Computed values

gallium vacancy near the interface of HfO2 with the (0001) surface of GaN, 4.2 Å into the GaN from interface 2, the N face, (000-1), of GaN against HfO2, at a site bonded to 4 N
functional: hybrid DFT (HSE06)
remark: one site in one model; this method missed its lab check
vertical charge transition level above the GaN VBM (charge -1 → -2): 2.26 eV
relaxation energy after the vertical transition from charge -1 to -2: 0.66 eV
vertical charge transition level above the GaN VBM (charge -2 → -1): 1.06 eV
relaxation energy after the vertical transition from charge -2 to -1: 0.54 eV
1D configuration coordinate offset ΔQ, charge states -1/-2: 1.9 amu^½ Å